Computed values

K4Y3UTe8 in R-3m by r2SCAN+rVV10 -> atomic volume 36 Å3/atom
monoclinic AlY2Li3S6 in C2/m, no. 12 by DFT-r2SCAN -> atomic volume 19 Å3/atom
orthorhombic Bi2La4AsS in Imma, no. 74 by r2SCAN+rVV10 -> atomic volume 32 Å3/atom
tetragonal GaZn2RhBa in P4/mmm, no. 123 by DFT-r2SCAN -> atomic volume 23 Å3/atom
monoclinic Sc6GeP2Te3 in C2/m, no. 12 by DFT-r2SCAN -> atomic volume 22 Å3/atom
monoclinic Be2MgTeO6 in C2/c, no. 15 by DFT-r2SCAN -> atomic volume 10 Å3/atom
full-Heusler SnFeRh2 in Fm-3m, no. 225 by DFT-r2SCAN -> atomic volume 15 Å3/atom
rhombohedral PaCs6O6 in R-3, no. 148 by r2SCAN+rVV10 -> atomic volume 25 Å3/atom